Calculations on the gas-phase protolysis WOFI3 + HI → WOI4 + HF with PBE0-D3(BJ)//ωB97X-D3(BJ) (remark: the same calculation in ωB97M-V missed its lab check on transition metals' reaction enthalpies) yield an enthalpy change of the reaction at 298 K of 13.4 kJ mol⁻¹.
Calculations on the removal of one surface atom as SiCl(g) on H-terminated 4H-SiC(0001) (one H per top Si) with 9.2 H per nm² replaced by Cl (surface area of 0.98 nm² per cell) with rev-vdW-DF2//r²SCAN+rVV10 (remark: not checked against measurements; a rebuilt layer, which a real surface needn't reach; an upper bound; on the hexagonally stacked one of this polytype's two terraces) yield a removal energy of the most easily removed site found, with surface species providing any ligands of 8.20 eV.
With RPBE//r²SCAN+rVV10, we obtain for the etch step *TaF + *F → TaF2(g) (the Ta is an adatom, and takes F from the terrace) on Ta(110) with a terrace F density of 0.8 per nm² (surface area of 1.23 nm² per cell) (remark: not checked against measurements; a higher saddle may lie on the way; the open-shell product is less sure) a maximum energy climb along the path through desorption, from any state to a later one of 4.14 eV.
With r²SCAN with HSE06 band edges, we obtain for Ni(i) in WO3 (P21/c) (at the chemical-potential limit giving the lowest formation energy, Δμ(Ni) = -0.46 eV (elemental reference)) (remark: a lower state may be missing; not checked against measurements) a defect formation energy of the +4 charge state for E_F at the valence band edge of -6.76 eV, a defect formation energy of the +3 charge state for E_F at the valence band edge of -6.02 eV, a defect formation energy of the +2 charge state for E_F at the valence band edge of -4.52 eV and a defect formation energy E^f for a mid-gap Fermi level of -1.42 eV.
With r²SCAN+rVV10 on rev-vdW-DF2 geometries, we obtain for an ordered monolayer of the thiol C4H10S (R-SH → RS* + ½ H2, R = butyl) on bare TiC(100) surface (packing density 3.57 molecules/nm², 1 per supercell) (remark: this kind of calculation missed its lab check; such changes were mostly too negative) a work function difference (coated minus uncoated) of -1.85 eV.
With PBE0-D3(BJ) on a saddle from the learned potential OrbMol-v2, we obtain for the gas-phase abstraction Pt(MeCp)(CH3)3 + Br → Pt(MeCp)(CH2)(CH3)2 + HBr (remark: not checked against measurements; DFT didn't confirm this saddle) an electronic energy of the doublet transition state relative to the separated reactants of -13.6 kJ mol⁻¹.
Calculations on a Ge atom (bonded to 3 Ge at 2.53 to 2.62 Å; 0.0 Å from the defect's centre; 1.1 Å into the Ge from the interface) at a Ge dangling bond (backed by three Ge) (charge -1; 1.1 Å into the Ge from the interface) in a stack of GeO2/Ge(001) with DFT-HSE06 (remark: one small model of the interface) yield a ground-state IAO charge of Ge of -0.02 e.
With PBEsol on HSE06 geometries, we obtain for the (N(i) + Sn(Hf)) complex in monoclinic HfO2 (P21/c) (charge +2, spin 1/2, about C1 symmetry, nucleus: O with 1 N at 1.34 Å and 2 Hf at 2.19 to 2.26 Å, 1.34 Å from the atom with the most spin) a ¹⁷O isotropic hyperfine coupling constant of -7.86 MHz, a uniaxial hyperfine constant b of the oxygen-17 nucleus (A∥ = a + 2b) of -27.9 MHz, a nuclear quadrupole coupling constant of ¹⁷O of -10.4 MHz and a Voronoi atomic spin population ρ of 0.158 electrons.